## Pd8Te, (110) film, ≈12-Å-thick layer
DFT-r2SCAN results
work function Φ: 4.92 eV